{"compound": "B-decorated Σ5 (310)[001] symmetric tilt GB in face-centred cubic Ir", "system": "GB solute coverage = 1.07 atoms nm⁻²", "method": "RPBE", "remark": "the same calculation in r2SCAN missed its lab check", "segregation energy at the most stable site, relative to the most stable site in bulk Ir (negative = bound) [eV]": -1.60}